Calculated properties

DFT-LDA predicts that the (11-20) surface of Cd1 Cl1 H1 O1 [P63mc, no. 186] (3.7 Å film) (remark: doubtful: it includes the strain energy of another functional's geometry) has a surface energy of 0.5 J/m².